## RuAl(110)/SiO$_2$(0001) coincidence interface (α-quartz, O-terminated), W on Ru site, 1.26 nm² of interface per solute atom, surface cell ratio 10:6, relative rotation 0°, residual SiO$_2$ strain 1.1% / -1%
r2SCAN results
remark: not checked against measurements; an idealized interface, with no sites tried inside the SiO2; the partner has distorted; may not be fully relaxed; the host has moments that may be an artifact; the interface was relaxed in a higher electronic state; the conductor would break within itself first; the fracture surfaces are metastable; the bare oxygen-rich face may have a lower form
free-surface segregation energy from a substitutional site in bulk RuAl (negative if bound), solute on the RuAl fracture surface: -2.33 eV